Calculated properties

1. CN6O [Pnma], +0.75% biaxial strain in the (001) plane: LDA (remark: doubtful) hole mass (harmonic mean over directions) 3.402 m_e
2. C₆Br₆ [No. 14], +1.5% biaxial strain in the (100) plane: rVV10 hole mass (harmonic mean over directions) 1.847 m_e
3. AlInSi2S6 [P312]: rev-vdW-DF2 hole mass (harmonic mean over directions) 1.612 m_e, shear modulus (Hill average) 20.85 GPa, Young's modulus (Hill average) 52.86 GPa, elastic constant C11 139.6 GPa, elastic constant C12 40.14 GPa
4. W₂MoS₄Te₂ [No. 8]: mTASK hole mass (harmonic mean over directions) 0.805 m_e
5. AsOF [Cc], at 8 GPa: r²SCAN+D3(BJ) hole mass (harmonic mean over directions) 1.475 m_e
6. C₅H₉NSe₃S [No. 1]: MVS (remark: doubtful) hole mass (harmonic mean over directions) 7.972 m_e
7. C₆H₁₁NO₂ [No. 2], +1.5% uniaxial strain along [010], other dimensions held: r²SCAN+D3(BJ)-ATM (remark: doubtful: a label or description may not fit the structure that was computed) hole mass (harmonic mean over directions) 5.535 m_e, uniaxial stress, positive in tension 0.381 GPa
8. ScHfNO₂ [No. 24], +2% biaxial strain in the (001) plane: r2SCAN hole mass (harmonic mean over directions) 0.970 m_e, energy relative to the unstrained cell 12.44 meV/atom, mean in-plane stress, positive in tension 8.285 GPa
9. Mg₅HgS₄Se₂ [No. 156], -4.5% biaxial strain in the (11-20) plane: LDA hole mass (harmonic mean over directions) 0.487 m_e
10. C₄H₅N₃Se₅ [No. 2]: HLE16 (remark: doubtful) hole mass (harmonic mean over directions) 1.964 m_e
11. FePSe [No. 14], +1.5% uniaxial strain along [001]: GAM (remark: doubtful: the gap is so narrow that the bands may be inverted) hole mass (harmonic mean over directions) 0.920 m_e
12. C4H9NO4Se [Pc], at 2 GPa: r²SCAN+D3(BJ) hole mass (harmonic mean over directions) 1.679 m_e
13. ordered Mg₀.₂₅Cd₀.₇₅S [No. 160]: r2SCAN hole mass (harmonic mean over directions) 0.460 m_e
14. NaBa₄Ta₃O₁₂ [No. 229], +3% shear strain between [110] and [001]: r²SCAN+rVV10 (remark: doubtful: the result may have an error that comes from the set-up or the analysis) hole mass (harmonic mean over directions) 1.100 m_e
15. CaGe₄O₉ [No. 5]: TPSS (remark: doubtful) hole mass (harmonic mean over directions) 4.899 m_e
16. LaTaN2O [Fmmm], +3% uniaxial strain along [100], other dimensions held: PBEsol hole mass (harmonic mean over directions) 0.303 m_e, energy relative to the unstrained cell 13.08 meV/atom, uniaxial stress, positive in tension 10.67 GPa